With AM05, we obtain for tetragonal tin diselenide in I-42d, no. 122 (remark: without LO-TO splitting) a highest-frequency Γ mode without LO–TO splitting of 240 1/cm.

Calculations on rhombohedral copper aluminum ditelluride in R3m, no. 160 (under uniaxial strain of +1.5% in the [1-100] direction) with DFT-HSE06 (remark: without LO-TO splitting) yield a highest-frequency Γ mode without LO–TO splitting of 384 1/cm.

Calculations on rhombohedral Sr2PtNi3 in R-3m, no. 166 (constrained to the Sr2PtPd3 lattice) with MACE-MPA-0 (machine-learned potential) (remark: without LO-TO splitting) yield a highest-frequency Γ mode without LO–TO splitting of 134 1/cm.

Calculations on cubic Rb2CaMgF6 in Fm-3m, no. 225 (external pressure of 4.5 GPa) with DFT-HSE06 (remark: without LO-TO splitting) yield a highest-frequency Γ mode without LO–TO splitting of 513 1/cm.